Calculated properties

When Al8IrCu3 in Pm-3m is calculated with HSE06, the formation energy is -0.3 eV per atom.

When Cu3Ni4 in I4/mmm is calculated with r²SCAN, the total magnetic moment per atom is 0.3 μB per atom.

We ran r²SCAN on AlNbF3 in Pm-3m (on the lattice of NbGaF3) and found that its ⟨d_NN⟩ is 2.295 Å and its ⟨d_NN⟩ (Al site, 12-fold coordination) is 2.997 Å.

We ran rVV10 on C5H13Cl3N2Mg in P21 (remark: without LO-TO splitting) and found that its highest-frequency Γ mode without LO–TO splitting is 3223 1/cm.